Computed values

Calculations on AgMo5 in C2/m, monoclinic with HISS yield a computed Eg of 0.00 eV.
Calculations on the (101) surface plane of Zn2La3Sr in P4/mmm, tetragonal (thickness t = 7.2 Å) with HSEsol (remark: doubtful: it includes the strain energy of another functional's geometry) yield an E_surf of 0.85 J m-2.